compound	symmetry	case	theory	result
ZrCuSi2	P4/nmm	on the lattice of ZrCuGe2	GGA-PBEsol	near-Fermi-level density of states (DOS, window half-width ≈ 0.2 eV) 0.432 states/eV per atom
Hf2SnS3Se3	P3m1	(0001) biaxial strain, ε = -1.5%	B3LYP+SOC	computed direct band gap 1.967 eV
CdI2-type silicon disulfide	-	[11-20] axis strained uniaxially by +0.75%	PBEsol+D3	lowest zone-center optical phonon frequency (negative if imaginary) 235.4 cm^-1
Zn3SeTeS	Cc	-	r²SCAN	heat of formation -0.77 eV per atom